DFT results

[HSE06-D3(BJ) on r²SCAN+rVV10 geometries] bilayer of WSiGeN4 (N-Si-N-W-N-Ge-N from the bottom) on WSi2N4 in AbBcBbA AcCbCcA stacking, stacking listed bottom to top, anions in uppercase, layers strained to a common in-plane lattice constant (remark: not checked against measurements; sensitive to the layer spacing, which this method didn't relax): total energy minus that of the AbBcBbA BaAcAaB stacking = 125.78 meV per unit cell